Task: estimate the DFT-r2SCAN result for monoclinic Ca2Tc2CP2 in C2/m.
Answer: volume 17.7 Å^3/atom